Simulation summary

the second transition state in the aqueous cleavage of the Sn-O bond of Sn(OH)3-OZn(OH)(H2O)2 (a cluster model of an oxide of In, Ga, Zn or Sn, such as IGZO or ITO) by HF2⁻, 3 further explicit waters, etchant at 1 mol/L, a path on which the metal first binds the new group; at this point: H transfer by ωB97M-V/SMD//B3LYP-D4 -> Sn-O WBO (bond to leaving group) 0.27, IAO charge on the central Sn atom 1.97 e, IAO partial charge of the leaving oxygen atom -0.83 e